| Formula | Space group | System | Functional | Result |
|---|---|---|---|---|
| silicon monosulfide (SiS) | Cmc2₁ | for T = 300 K | r2SCAN+rVV10 | lattice component of thermal conductivity (κl) 13 W/mK; isotopically pure lattice thermal conductivity 13 W/mK; κL at 100 nm grain size 9.6 W/mK; lattice contribution to the thermal diffusivity 8.3 mm²/s; isochoric volumetric heat capacity 1.52 MJ/(m³ K); anharmonic phonon linewidth as a percentage of phonon frequency (weighted by heat capacity) 2.0 |
| lanthanum palladium sulfide La₂PdS₃ | C2/c | - | r2SCAN with spin–orbit coupling | intrinsic Seebeck coefficient along the direction of highest electrical conductivity at 900 K -190 uV/K; intrinsic Seebeck coefficient along the second most conductive axis at 900 K -681 uV/K; 900 K undoped thermopower along the axis of third-highest σ -519 uV/K |